* SiH2Cl2* dissociation to SiHCl2* and H* on the Ni/Si-terminated NiSi(111) surface at a preadsorbed CO coverage of 8.6 nm⁻², 1.16 nm² of surface per periodic cell: RPBE//rev-vdW-DF2 (remark: the layer rearranges into a higher form than its reference, and a lower one may exist; the surface itself rearranges; the barrier may be too high, as the path starts above the reactants' lowest state) reverse activation barrier from the separately adsorbed products 1.68 eV
* elementary step CH3CH2OH(ad) → CH3CHOH(ad) + H(ad) on acac-modified Mo(110) (ligand density 2.3 nm⁻²), 1.75 nm² cell, acac: acetylacetonate: RPBE//rev-vdW-DF2 (remark: the layer has a lower arrangement that the search missed) reverse activation barrier from the separately adsorbed products 0.82 eV